Computed values

| Crystal | Symmetry | System | Functional | Ionization potential [eV] |
|---|---|---|---|---|
| spinel sodium tungstate(100) surface | - | - | r2SCAN | 6.7 |
| monoclinic CaSc2Te4(111) surface | P2/m, #10 | - | r2SCAN | 5.1 |
| orthorhombic K2ZnS2(010) surface | Ibam, #72 | - | r2SCAN | 3.9 |
| TlZnGaO4 | R3m | (11-20) surface | r2SCAN | 6.1 |